| crystal | system | method | remark | E_sol (from h-La2O3, releasing m-HfO2) [eV per La] |
|---|---|---|---|---|
| substrate-free HfO2 film with a thickness of 6 cation layers, cut parallel to the (111) plane of the polar Pca21 crystal | polar axis [001], 1×2 slab with 2 OH⁻ added to the positively poled face and 2 H⁺ to the negatively poled face, 2 Hf replaced by La and 1 O removed per 90 Å² cell, La in the outermost cation layer of the negatively poled face | PBEsol on r2SCAN+rVV10 geometries | not checked against measurements; includes a lasting rearrangement of the host | -1.013 |